crystal & symmetry & method & result \\
\hline
tetragonal NpLiN$_2$ & I4$_1$/amd, no. 141 & DFT (r2SCAN) & DOS(E$_F$) (with SOC) 0.37 per eV per atom \\
MgTiAu6 & C2/m & DFT (r2SCAN) & DOS(E$_F$) (with SOC) 0.43 per eV per atom \\
tetragonal AlMoW$_2$ & P4$_2$/mmc, no. 131 & DFT (r2SCAN) & DOS(E$_F$) (with SOC) 0.40 per eV per atom \\
tetragonal Pd$_2$YSb$_2$ & P4/nmm, no. 129 & DFT (r2SCAN) & DOS(E$_F$) (with SOC) 0.56 per eV per atom \\
LaRhPtGa2 & P4/nmm & DFT (r2SCAN) & DOS(E$_F$) (with SOC) 0.75 per eV per atom \\
monoclinic PtCoTe$_4$ & C2/m, no. 12 & r2SCAN+rVV10 & DOS(E$_F$) (with SOC) 0.26 per eV per atom \\
orthorhombic Ir$_5$Ti$_3$ & Cmmm, no. 65 & DFT (r2SCAN) & DOS(E$_F$) (with SOC) 0.47 per eV per atom; E$_{coh}$ with spin-orbit coupling 6.62 eV atom⁻¹ \\
Li2CrOsO6 & P21/c & DFT (r2SCAN) & DOS(E$_F$) (with SOC) 0.22 per eV per atom; E$_{coh}$ with spin-orbit coupling 4.93 eV atom⁻¹ \\
orthorhombic Au$_3$Ag$_2$Ba$_2$ & Cmcm, no. 63 & DFT (r2SCAN) & DOS(E$_F$) (with SOC) 0.27 per eV per atom \\
YRhPt4 & Cmmm & DFT (r2SCAN) & DOS(E$_F$) (with SOC) 0.57 per eV per atom; E$_{coh}$ with spin-orbit coupling 5.66 eV atom⁻¹ \\
orthorhombic ordered PdSn$_{0.5}$Ge$_{0.5}$ & Pmc2$_1$, no. 26 & DFT (r2SCAN) & DOS(E$_F$) (with SOC) 0.27 per eV per atom \\
monoclinic FeTi$_2$Sb & P2$_1$/m, no. 11 & DFT (r2SCAN) & DOS(E$_F$) (with SOC) 0.53 per eV per atom \\